At the r2SCAN level, Ba and In on each other's sites in barium indium oxide (Ba11In6O3) in I4/mcm (charge: 0) shows a site-exchange energy for two neighboring atoms of 1.32 eV.
At the r²SCAN+rVV10 level, P and S on each other's sites in MnPS3 in C2/m (charge: 0) shows a site-exchange energy for two neighboring atoms of 3.67 eV.
At the r2SCAN level, Ag and As on each other's sites in Ag3AsS4 in I-42m (charge: 0) shows a site-exchange energy for two neighboring atoms of 2.61 eV.
At the r2SCAN level, B and Sb on each other's sites in B6Sb in R-3m (charge: 0) shows a site-exchange energy for two neighboring atoms of 3.36 eV.
According to r2SCAN, Ru and Si on each other's sites in ruthenium silicide (Ru2Si) in Pnma (charge: 0) has a site-exchange energy for two neighboring atoms of 1.59 eV.
At the r2SCAN level, Cr and Fe on each other's sites in Sc-Cr-Fe compound Sc2CrFe3 in P6_3/mmc (charge: 0) shows a site-exchange energy for two neighboring atoms of -0.12 eV.
According to r2SCAN, Au and Mn on each other's sites in Ti-Mn-Au compound Ti5Mn4Au in P4/mmm (charge: 0) has a site-exchange energy for two neighboring atoms of 0.29 eV.
According to r2SCAN, Al and Mg on each other's sites in MgAl2SiN4 in I-42m (charge: 0) has a site-exchange energy for two neighboring atoms of 0.57 eV.
According to r2SCAN, Nd and Sc on each other's sites in NdScSi in I4/mmm (charge: 0) has a site-exchange energy for two neighboring atoms of 1.42 eV.
According to r2SCAN, Ba and Sr on each other's sites in Ba2SrIrO6 in C2/m (charge: 0) has a site-exchange energy for two neighboring atoms of 1.34 eV.
At the r2SCAN level, N and Zr on each other's sites in c-Zr3N4 in I-43d (charge: 0) (remark: ends as another defect, in which an exchanged atom lies far from the site that it was given) shows a site-exchange energy for two neighboring atoms of 15.64 eV.
At the r2SCAN level, Fe and Pt on each other's sites in L12 FePt3 in Pm-3m (charge: 0) shows a site-exchange energy for two neighboring atoms of 1.01 eV.
According to r2SCAN, Ru and Sr on each other's sites in strontium ruthenium oxide (SrRuO3) in Pnma (charge: 0) has a site-exchange energy for two neighboring atoms of 4.89 eV.
At the r2SCAN level, Nb and Rh on each other's sites in Nb-Rh compound Nb3Rh in Pm-3n (charge: 0) shows a site-exchange energy for two neighboring atoms of 1.03 eV.
At the r2SCAN level, Ag and Pb on each other's sites in Zr-Ag-Pb compound Zr5AgPb3 in P6_3/mcm (charge: 0) shows a site-exchange energy for two neighboring atoms of 0.73 eV.
According to r2SCAN, Cr and Hf on each other's sites in hafnium chromium phosphide (HfCrP) in Pnma (charge: 0) has a site-exchange energy for two neighboring atoms of 2.55 eV.
At the r2SCAN level, Ga and Ru on each other's sites in Ru-Ga compound RuGa3 in P4_2/mnm (charge: 0) shows a site-exchange energy for two neighboring atoms of 3.95 eV.
At the r2SCAN level, Ba and Nb on each other's sites in barium niobium oxide (BaNb4O6) in P4/mmm (charge: 0) (remark: ends as another defect, in which an exchanged atom lies far from the site that it was given) shows a site-exchange energy for two neighboring atoms of 7.05 eV.
At the r²SCAN+rVV10 level, Ga and Ge on each other's sites in GaGeTe in R-3m (charge: 0) shows a site-exchange energy for two neighboring atoms of 0.73 eV.
At the r2SCAN level, Cu and Ge on each other's sites in CuGeO3 in R-3 (charge: 0) shows a site-exchange energy for two neighboring atoms of 3.78 eV.
According to r²SCAN+U, Bi and Fe on each other's sites in bismuth iron oxide (Bi2Fe4O9) in Pbam (charge: 0) has a site-exchange energy for two neighboring atoms of 2.13 eV.
According to r2SCAN, B and Mo on each other's sites in MoB in I41/amd (charge: 0) (remark: ends as another defect, in which an exchanged atom lies far from the site that it was given) has a site-exchange energy for two neighboring atoms of 8.40 eV.
According to r2SCAN, Ir and Si on each other's sites in orthorhombic IrSi (charge: 0) has a site-exchange energy for two neighboring atoms of 3.43 eV.
At the r2SCAN level, Ge and Ir on each other's sites in IrGe in Pnma (charge: 0) shows a site-exchange energy for two neighboring atoms of 2.89 eV.
At the r2SCAN level, Al and Zr on each other's sites in zirconium aluminum carbide (Zr4Al3C6) in P6_3/mmc (charge: 0) shows a site-exchange energy for two neighboring atoms of 3.21 eV.
According to r2SCAN, Ba and In on each other's sites in barium indium oxide (BaIn2O4) in P2_1/c (charge: 0) has a site-exchange energy for two neighboring atoms of 0.89 eV.
At the r2SCAN level, Hf and N on each other's sites in hafnium nitride (Hf2N) in P-3m1 (charge: 0) (remark: ends as another defect, in which an exchanged atom lies far from the site that it was given) shows a site-exchange energy for two neighboring atoms of 10.79 eV.
According to r2SCAN, Ca and Ti on each other's sites in calcium titanium oxide (CaTi5O11) in Pnma (charge: 0) has a site-exchange energy for two neighboring atoms of 2.46 eV.
According to r2SCAN, Ga and Ge on each other's sites in FeGaGe in Fddd (charge: 0) has a site-exchange energy for two neighboring atoms of -0.02 eV.
At the r²SCAN+U level, Fe and Sr on each other's sites in Sr2FeO4 in I4/mmm (charge: 0) shows a site-exchange energy for two neighboring atoms of 5.80 eV.
According to r2SCAN, In and Mg on each other's sites in Ba-Mg-Rh-In compound BaMgRhIn3 in Pmma (charge: 0) has a site-exchange energy for two neighboring atoms of 0.33 eV.
At the r2SCAN level, Cr and Si on each other's sites in C40 CrSi2 in P6_222 (charge: 0) shows a site-exchange energy for two neighboring atoms of 5.15 eV.